Computed values

| compound | symmetry | theory | remark | result |
|---|---|---|---|---|
| N2 Ti3 | Immm, orthorhombic | r2SCAN+rVV10 | - | E$_f$ -1.73 eV atom⁻¹ |
| film of La(0001) [P6$_3$/mmc] on BeO(11$\bar{2}$0) [P6$_3$mc] | - | r2SCAN+rVV10 | this method failed a lab check: work of separation | work of interfacial separation 1.02 J/m^2 |
| amorphous Al2Ca2O5 on GaN | - | dielectric-dependent PBE0 | a learned potential made the glass | calculated insulator band gap 6.35 eV |
| Hf/HfSiO$_4$ | - | r2SCAN with HSE06 band edges | a learned potential made the glass; doubtful | Φ$_{Bp}$ 4.94 eV |